Simulation summary

| compound | space group | case | functional | remark | result |
|---|---|---|---|---|---|
| Ba2TiNbO6 | Fm-3m | neutral native barium interstitial, 30-atom cell, from the pure elements | PBEsol | - | energy of formation 9.9 eV |
| Sn3PtS8 | P-3m1 | - | DD-RSH-CAM | - | calculated energy gap 2.3 eV |
| Al7P2As3Sb2 | R3m | neutral phosphorus vacancy (site 2 of 2), 56-atom cell, from the pure elements | LDA | doubtful: it includes the strain energy of another functional's geometry | energy of formation 3.6 eV |
| MoPd2 | Cmcm | (100) surface, 4.1 Å film | vdW-DF3-opt1 | - | work function 5.5 eV |
| Sc8P3S4 | C2/m | neutral scandium vacancy (next to 1 P and 4 S), 30-atom cell, from the pure elements | r2SCAN | - | energy of formation 2.0 eV |
| UNi2As2 | P4/nmm | - | PBEsol | - | lattice parameter a 4.133 Å; length of lattice vector c 9.027 Å; density 10.88 g/cm3; average nearest-neighbor distance ⟨dNN⟩ 2.458 Å; minimum distance between any two atoms 2.274 Å |
| Ba3FeN3 | P63/m | carbon replacing nitrogen, 1 in 12 | r2SCAN | - | DOS near EF (about ±0.4 eV) 0.182 states/eV per atom; electron spin polarization in an energy window around EF -17.07 %; net spin magnetic moment per cell 0.982 μB; highest spin moment of any atom 1.694 μB |
| Rb2MoO2S2 | C2/c | (001)-oriented surface, 4.2 Å film | optB88-vdW | - | calculated energy gap 2.6 eV |
| ZnMoO4 | P2/c | iron replacing zinc, 1 in 4 | r²SCAN+rVV10 | doubtful: it includes the strain energy of another functional's geometry | ΔE_sub 0.5 eV |
| Ga5As3Se3 | Pmm2 | tellurium replacing arsenic (site 1 of 2), 1 in 12 | vdW-DF3-opt2 | - | calculated gap between the highest occupied and lowest unoccupied levels 0.000 eV |
| VS3 | P-1 | - | rev-vdW-DF2 | - | average volume per atom 17 Å3/atom |
| Ge2SiC | Pm | phosphorus replacing silicon (next to 3 C), 1 in 6 | r2SCAN | - | ΔE_sub 1.7 eV |
| Pd6AgSb | P4/mmm | Li substituting for Ag, 1 in 4 | PBEsol | - | ΔE_sub -0.8 eV |
| Pd2Ni6N | Fm-3m | - | r2SCAN | - | average volume per atom 11 Å3/atom |
| AuSb | Pnma | - | HSE06 | - | DOS near EF (about ±0.4 eV) 0.329 states/eV per atom |
| NbCo3C4 | Pm-3m | - | PBEsol | - | DOS near EF (about ±0.4 eV) 0.466 states/eV per atom; G_VRH 141.5 GPa; Hill Young's modulus EH 368.0 GPa; maximum zone-centre phonon frequency ω_max of the modelled cell 755.6 cm⁻¹; νH 0.300; polycrystalline longitudinal elastic wave velocity vl 8.123 km/s |
| RuCo2Rh3Al6 | Pmm2 | - | PBEsol | - | DOS near EF (about ±0.4 eV) 0.304 states/eV per atom; G_VRH 122.6 GPa; Hill Young's modulus EH 307.1 GPa; maximum zone-centre phonon frequency ω_max of the modelled cell 429.1 cm⁻¹; νH 0.253; polycrystalline longitudinal elastic wave velocity vl 6.976 km/s |
| Bi2Sb4SeTe8 | C2/m | 2D sheet, 1 layer | SevenNet-0+D3(BJ) (machine-learned potential) | - | cleaving energy 0.4 J m⁻² |
| TiCu2Al | P63/mmc | - | PBEsol | - | elastic modulus C33 280.8 GPa; elastic modulus C44 69.82 GPa; νH 0.268; polycrystalline longitudinal elastic wave velocity vl 6.388 km/s; speed of sound (shear waves, polycrystal) 3.598 km/s; θD from the mean sound velocity 498.1 K |
| Ba6ZnHg2In3 | Immm | - | PBEsol | - | DOS near EF (about ±0.4 eV) 0.716 states/eV per atom; G_VRH 16.20 GPa; Hill Young's modulus EH 40.41 GPa; maximum zone-centre phonon frequency ω_max of the modelled cell 95.78 cm⁻¹; ΔH_mix relative to Ba2ZnIn (Fm-3m) and Ba2HgIn (Fm-3m) 0.069 meV atom⁻¹; νH 0.247 |
| CaCu2Al | R-3m | - | HSE06 | doubtful: it includes the strain energy of another functional's geometry | ΔHf -0.3 eV per atom |
| La8CuSn2 | P-1 | lead replacing tin, 1 in 6 | r2SCAN | - | DOS near EF (about ±0.4 eV) 1.061 states/eV per atom |
| ordered Na0.25Li0.75O | C2/m | - | PBEsol | doubtful | reciprocal of the direction-averaged inverse hole effective mass 2.873 m_e |
| Y6SiS5 | C2/m | indium replacing yttrium (site 1 of 2), 1 in 18 | r²SCAN+D3(BJ)-ATM | - | DOS near EF (about ±0.4 eV) 0.328 states/eV per atom |
| ordered K0.5Li0.5NbO3 | R3 | - | optB88-vdW | - | θD from the mean sound velocity 363.5 K |
| W3B | Cmcm | (010)-oriented surface, 13.8 Å film | OFR2 | - | work function 5.0 eV |
| Rb2PtAs2 | C2/c | neutral lithium in an interstitial position, 30-atom cell | r2SCAN | - | net spin magnetic moment per cell 1 μB; highest spin moment of any atom 0.153 μB |
| Ti2VSi3 | Amm2 | (010)-oriented surface, 9.3 Å film | HSE06 | doubtful: it includes the strain energy of another functional's geometry | surface formation energy 2.3 J m⁻² |
| ordered In0.75Ga0.25P0.25As0.75 | P1 | neutral indium vacancy (next to 2 As and 2 P), 32-atom cell, from the pure elements | PBEsol | - | energy of formation 3.6 eV |
| Ti4GeSi | P4/mcc | neutral Ti vacancy, 24-atom cell | r2SCAN | - | average displacement of first-nearest-neighbor atoms away from the defect site -0.121 Å; largest displacement magnitude among host-lattice atoms 0.194 Å |
| TaNb3W2C3 | P3m1 | neutral niobium vacancy (site 3 of 3), 36-atom cell, from the pure elements | PBEsol | - | energy of formation 4.5 eV |
| Ni2PtF8 | - | thin film exposing the (001) face, about 8 Å thick (on the ordered crystal's own axes) | HISS | not the ground state | highest spin moment of any atom 1.792 μB |